{"formula": "monoclinic Ni3PtFe4", "sg": "C2/m", "case": "(001) in-plane biaxial strain of +1%", "xc": "PET-OMat-S (machine-learned potential)", "energy difference ΔE with respect to the unstrained lattice [meV per atom]": 2.769, "mean biaxial stress (tension positive) [GPa]": 3.608}
{"formula": "IrNiGeSi", "sg": "Pmc21", "case": "+1.2% uniaxial strain along [001]", "xc": "PBEsol", "remark": "doubtful", "energy difference ΔE with respect to the unstrained lattice [meV per atom]": 1.331}